Calculated properties

formula & system & theory & remark & segregation energy from its most stable site in bulk Mo (negative if bound) (most stable site) [eV] \\
\hline
solute Sn at the Σ11 (113) [1-10] symmetric tilt boundary of a bcc Mo bicrystal & 1.01 solute atoms/nm² & DFT-PBEsol & the same calculation in r2SCAN missed its lab check & -1.27 \\